ωB97X-D3(BJ) run on gaseous AlMe3(PMe3)⁺, doublet, cation of: trimethyl(trimethylphosphine)aluminium finished: largest C-Al-P angle = 110 degrees
RPBE//r²SCAN+rVV10 run on bare amorphous HfO2 surface, reaction Hf* + H(Me2amd)(g) → Hf(Me2amd)* + H* (on O) (Me2amd = N,N'-dimethylacetamidinate) at a top Hf atom (originally bonded to 5 O), A = 1.19 nm² per surface cell (remark: not checked against measurements; one patch of a glass that a learned potential made) finished: reaction energy of the ligand's uptake = -0.79 eV
DFT (PBEsol) run on A-type lanthanum(III) oxide, vacancy-assisted diffusion of substitutional Y on La sites, path: the lowest for long-range travel within one plane, charge -3 (remark: a rival form or path lies close; an unconfirmed saddle; not checked against measurements) finished: migration volume (positive if pressure raises the barrier) = 8.1 Å³, slope of the migration barrier with tensile biaxial strain in the (001) plane = 97 meV/%, slope of the migration barrier with tensile strain under uniaxial stress along [100] (minimum over orientations) = -8 meV/%, slope of the migration barrier with tensile strain under uniaxial stress along [100] (maximum over orientations) = 33 meV/%
detailed balance with unit sticking on rev-vdW-DF2 run on MoOBr4 adsorbed on Mo(321) (remark: this method missed its lab check on binding energies; some starts fell apart, so it may be short-lived) finished: log10 of the desorption rate constant in s⁻¹ (200 °C) = -52.1, log10 of the desorption rate constant in s⁻¹ (300 °C) = -40.0, log10 of the desorption rate constant in s⁻¹ (400 °C) = -31.5
hybrid DFT (HSE06) run on Al2O3/Al0.25Ga0.75N(0001) interface, O atom (bonded to 3 Al at 1.79 to 2.02 Å; 2.0 Å from the defect's centre; 4.1 Å into the amorphous Al2O3 from the interface at the Ga face (0001) of Al0.25Ga0.75N) at an O vacancy (charge 0; 4.8 Å into the amorphous Al2O3 from the interface at the Ga face (0001) of Al0.25Ga0.75N) in a stack (remark: one small model of the interface; the glass has partly ordered; atoms move off their sites) finished: intrinsic-atomic-orbital (IAO) charge of O (ground state) = -0.92 e
LAK on r²SCAN geometries run on non-crystalline In–Ga–Zn oxide with [In]:[Ga]:[Zn] = 1:1:2, O atom (bonded to 1 Ga and 3 Zn at 1.87 to 2.23 Å), quenched structure 1, no defects (remark: such values missed their lab check; a learned potential made the glass) finished: quadrupole coupling C_Q of ¹⁷O = -2.92 MHz
HSE06 on r²SCAN geometries run on Ga2O3 (amorphous), O atom (bonded to 3 Ga; 3.83 Å from the defect) at an O vacancy holding two H (charge +2; as one H on metal and a hydroxyl; the missing O was bonded to 4 Ga; nearest metals Ga at 1.8 Å, Ga at 2.1 Å, Ga at 2.2 Å, Ga at 2.4 Å and Ga at 3.3 Å) (remark: such values missed their lab check; a learned potential made the glass) finished: quadrupole coupling C_Q of ¹⁷O = 5.82 MHz
DFT (PBEsol) run on monoclinic Al4Li9 in C2/m, relaxed using the r2SCAN functional, b the shortest axis and a the longest finished: product ρλ of resistivity and mean free path (constant mean free path, from the conductivity's mean over directions) = 20.9 ×10⁻¹⁶ Ω m²